{"compound": "an N dangling bond (backed by two Si) with Se in place of the N near the interface of nitrided SiO2 on Si0.75Ge0.25(110) strained to Si", "system": "0.2 Å into the Si0.75Ge0.25 from interface 2", "method": "HSE06", "remark": "one site in one model; shallow levels aren't counted", "stable charge across the gap of Si0.75Ge0.25 [e]": 0.00}